DFT results

Si, S–vacancy pair, charge -1, spin 1/2, about Cs symmetry, nucleus: Si with 4 Si at 2.37 to 2.43 Å, 2.43 Å from the atom with the most spin, mean of 2 alike
functional: PBEsol on HSE06 geometries
remark: not a gapped ground state in this method; sensitive to the k-mesh
integrated spin magnetization in the atom's Voronoi volume: 0.030 electrons